First-principles data

| Compound | Symmetry | Case | Theory | Remark | Result |
|---|---|---|---|---|---|
| CHfNTi | P4/mmm, No. 123 | titanium-site manganese (Mn$_\text{Ti}$), 1 in 8 | DFT (PBE) | doubtful | mean density of states in a window of roughly ±0.4 eV centred on E$_F$ 0.343 states/eV per atom |
| TiWSi4 | F222 | Ta substituting for Ti, 1 in 6 | DFT (PBE) | - | mean density of states in a window of roughly ±0.4 eV centred on E$_F$ 0.348 states/eV per atom |
| CGe$_3$Si$_4$ | P$\bar{4}$3m, No. 215 | - | DFT (PBE) | - | mean density of states in a window of roughly ±0.4 eV centred on E$_F$ 0.096 states/eV per atom; formation energy referenced to the F$\bar{4}$3m phases of SiC and SiGe 268.3 meV per atom |
| NbSSe$_3$W | P3m1, No. 156 | - | optB88-vdW | doubtful | mean density of states in a window of roughly ±0.4 eV centred on E$_F$ 0.407 states/eV per atom |
| SnGeSi | P3m1 | B substituting for Si (next to 1 Ge and 3 Si), 12.5% B | DFT-LDA | - | mean density of states in a window of roughly ±0.4 eV centred on E$_F$ 0.142 states/eV per atom |
| H$_4$HfV$_2$ | I4$_1$/a, No. 88 | - | DFT (r2SCAN) | - | mean density of states in a window of roughly ±0.4 eV centred on E$_F$ 0.440 states/eV per atom |
| InN$_4$Ti$_3$ | Pm$\bar{3}$m, No. 221 | - | DFT (PBEsol) | - | mean density of states in a window of roughly ±0.4 eV centred on E$_F$ 0.453 states/eV per atom |
| NbSe$_2$Te$_2$W | P3m1, No. 156 | tellurium-site iodine (I$_\text{Te}$) (next to 3 Nb), 1 in 8 | vdW-DF | - | mean density of states in a window of roughly ±0.4 eV centred on E$_F$ 0.323 states/eV per atom |
| Zr3Pd4Si2 | P-62m | - | DFT (PBEsol) | - | mean density of states in a window of roughly ±0.4 eV centred on E$_F$ 0.580 states/eV per atom |
| ZrMoS4 | Pmma | - | GFN1-xTB (tight binding) | doubtful: it relaxed to a cell whose proportions differ from the given one's by over 8% | mean density of states in a window of roughly ±0.4 eV centred on E$_F$ 0.590 states/eV per atom |
| CdLiPt$_3$Zn$_3$ | P$\bar{4}$m2, No. 115 | neutral zinc vacancy (V$_\text{Zn}$) (next to 2 Cd, 2 Li, 6 Pt and 2 Zn), 32-atom cell | r²SCAN+SOC | - | mean density of states in a window of roughly ±0.4 eV centred on E$_F$ 0.327 states/eV per atom |
| niobium mononitride (NbN) | P$\bar{3}$m1, No. 164 | nitrogen-site chlorine (Cl$_\text{N}$), 1 in 18 | AM05 | - | mean density of states in a window of roughly ±0.4 eV centred on E$_F$ 0.342 states/eV per atom |
| ordered NbAs$_{0.375}$P$_{0.625}$ | Cm, No. 8 | neutral native arsenic interstitial (As$_\text{i}$), 32-atom cell | DFT (r2SCAN) | - | mean density of states in a window of roughly ±0.4 eV centred on E$_F$ 0.376 states/eV per atom |
| Bi$_3$Pt$_2$ | P6$_3$/mmc, No. 194 | bismuth-site lead (Pb$_\text{Bi}$) (4-fold site), 16.7% Pb | revPBE | - | mean density of states in a window of roughly ±0.4 eV centred on E$_F$ 0.499 states/eV per atom |
| C$_4$MoSi$_2$W | P3m1, No. 156 | silicon-site aluminum (Al$_\text{Si}$) (site 1 of 2), 1 in 8 | DFT (PBEsol) | - | mean density of states in a window of roughly ±0.4 eV centred on E$_F$ 0.394 states/eV per atom |
| Al$_6$NbW | P4/mmm, No. 123 | - | DFT (PBEsol) | - | mean density of states in a window of roughly ±0.4 eV centred on E$_F$ 0.434 states/eV per atom |